RhNiP (space group F-43m) was studied in hybrid DFT (HSE06) (remark: doubtful: it includes the strain energy of another functional's geometry), where its energy of formation equals -0.75 eV/atom. BaCuNiSi (space group P-6m2, no. 187) was studied in rev-vdW-DF2 (remark: doubtful: it includes the strain energy of another functional's geometry), where its energy of formation equals -0.36 eV/atom. Al₂OSi (space group I-42d, no. 122) was studied in DFT-PBEsol, where its energy of formation equals -0.90 eV/atom. Within optB86b-vdW, CoFeNi₄Pt₂ (space group C222, no. 21) (remark: doubtful: it includes the strain energy of another functional's geometry) is found to have an energy of formation of -0.10 eV/atom. Within r2SCAN+D3(BJ)-ATM, LaHfNbO6 (space group P-31c) is found to have an energy of formation of -3.50 eV/atom. Br₆Ca₂Pb (space group C2/m, no. 12) was studied in vdW-DF2, where its energy of formation equals -2.08 eV/atom. HgMgTe₄Zn₂ (space group I-42m, no. 121) was studied in AM05, where its energy of formation equals -0.36 eV/atom. AlBaCa₂ (space group P4/mmm, no. 123) was studied in DFT (r2SCAN), where its energy of formation equals -0.07 eV/atom.